GGA-PBEsol predicts that CsPbInCl<sub>6</sub> (#149) (-1.5% biaxial strain in the (0001) plane) has an E(ε) − E(0) of 1.315 meV/atom and a half-trace of the in-plane stress tensor (compression negative) of -0.373 GPa.